First-principles data

| compound | space group | system | theory | remark | base-10 logarithm of the solid solubility of hydrogen at 100 °C in atoms per matrix atom | base-10 logarithm of the solid solubility of hydrogen at 400 °C in atoms per matrix atom | base-10 logarithm of the solid solubility of hydrogen at 800 °C in atoms per matrix atom |
|---|---|---|---|---|---|---|---|
| Hf (hafnium) | P6_3/mmc, no. 194 | H in an interstitial position (H_i), at 1 bar H2, assuming no compound formation | DFT-r2SCAN | beyond the dilute limit, so only a formal value | 2.3 | -0.1 | -1.2 |
| Ag (silver) | Fm-3m, no. 225 | H in an interstitial position (H_i), at 1 bar H2, assuming no compound formation | RPBE on rescaled r²SCAN geometries | - | -14.4 | -9.2 | -6.6 |